crystal	space group	case	functional	remark	substitutional energy [eV]
Ga<sub>2</sub>PTi<sub>6</sub>	P-62m	point defect Al<sub>Ga</sub>, site fraction 1/6	HSE06 hybrid DFT	-	0.48
Li<sub>2</sub>O<sub>4</sub>Rb<sub>2</sub>Th	C2/m	point defect S<sub>O</sub> (4-fold site), site fraction 1/16	SOGGA	doubtful: it includes the strain energy of another functional's geometry	2.09